First-principles data

bare W(110) vs. a-SiO2 (4.1 OH/nm²), initial uptake of dichlorobis(cyclopentadienyl)hafnium after the inhibitor acetic acid (100 Pa; a layer with a one-molecule gap in each cell wherever it stays), gas-phase precursor at a pressure of 10 Pa
functional: transition-state theory on r2SCAN+rVV10 (no better than guessing on published processes)
remark: this method missed its lab check on sticking probabilities; first steps on ideal surfaces, not a film's selectivity; one patch of a glass that a learned potential made; the reference surface relaxed to a lower form; the slab has a lower form; this approach missed its lab check on selectivity; uptake on SiO2 may be too high; uptake on W(110) is rough
lg of the substrate-to-substrate uptake rate ratio, W(110) divided by SiO2, T = 150 °C: -15.9